Simulation summary

| compound | space group | system | theory | calculated energy gap [eV] |
|---|---|---|---|---|
| orthorhombic TiZr$_2$SiO$_8$ | Cmm2 | - | HSEsol | 3.67 |
| rhombohedral Cd$_5$S$_2$SeTe$_2$ | R3m | -2% biaxial strain in the (0001) plane | GGA-PBE | 0.00 |
| Ca2TiSnO6 | P4/mmm | on the lattice of Pb2TiSnO6 | SCAN | 2.14 |
| cubic perovskite CaZrO$_3$ | - | - | r²SCAN | 3.84 |